Computed values

* BiLuSbSc (space group R3m, No. 160): PW91 DOS within ~0.2 eV of EF 0.175 states/eV per atom, ⟨vF⟩ 6.593 10⁵ m/s
* 1T-PtSe2 (space group P-3m1): LDA (VWN) DOS within ~0.2 eV of EF 0.250 states/eV per atom